DFT results

Crystal & Space group & Case & Method & Remark & Result \\
\hline
hexagonal La$_{2}$O$_{3}$ & #164 & complex of substitutional N on the O site and substitutional Si on the La site (NO–SiLa), charge 0, at a 4-fold site of O, C1 but nearly Cs symmetry, local vibrational mode: the 4th highest of 5, mainly a stretch of O-Si & r2SCAN & - & fraction of the mode's kinetic energy localized on the defect's Si atom 0.42; squared amplitude of the normalised mass-weighted eigenvector on one O atom at a distance of 1.70 Å from the defect Si 0.41; fraction of the mode's kinetic energy on an O atom 1.68 Å from the defect's Si (larger fraction of 2 such atoms) 0.06; fraction of the mode's kinetic energy on an O atom 1.68 Å from the defect's Si (smaller fraction of 2 such atoms) 0.04; fraction of the mode's kinetic energy localized on the defect's N atom 0.02; inclination to the c axis of the motion of the silicon atom in the defect 7 degrees \\
ordered Hf$_{0.5}$Zr$_{0.5}$O$_{2}$ & #7 & substitutional S on the O site (SO), at an O site coordinated by 2 Hf and 1 Zr (mean distance 2.11 Å), magnetic moment 1 μB in charge state +3 and 0 μB in charge state +2, metastable configuration in charge state +3 & HISS & one charge is never the lowest (negative U); the host itself traps this carrier about as well; this method missed its lab check & (2+/3+) level relative to the valence band maximum 0.89 eV; (2+/3+) level's depth below the conduction band minimum 5.60 eV \\
fluorinated wurtzite ZnO(10-10), with 11.9 F per nm² & - & band of the antisymmetric Zn-O stretch of O bonded to four Zn (8 modes per cell), cell covering 1.3 square nanometres & PBEsol & not checked against measurements; rough, from few k-points & I$_{IR}$ per cell (in-plane, x + y) 1200 km/mol \\
amorphous In-Ga-Zn oxide (In:Ga:Zn = 10:1:1) & - & O atom (bonded to 3 In and 1 Zn; 2.90 Å from the defect) at an O vacancy (charge +2; the missing O was bonded to 2 In and 1 Ga; nearest metals Ga at 1.3 Å, In at 2.4 Å, In at 2.5 Å, Zn at 2.9 Å and In at 3.3 Å) & r2SCAN & not checked against measurements; a learned potential made the glass; includes a lasting rearrangement of the glass; without the cell's charged background, about 0.2 eV higher per unit of positive charge; with the core hole its sign may differ & initial-state chemical shift of the O 1s binding energy from its mean in the defect-free film 0.41 eV; initial-state O 1s core-level binding energy shift relative to the same atom in the defect-free structure 0.17 eV \\